Simulation summary

Task: estimate the DFT (r2SCAN) result for the Pt4B (0001) surface (space group No. 166) (15.8 Å slab).
Answer: workfunction 5.50 eV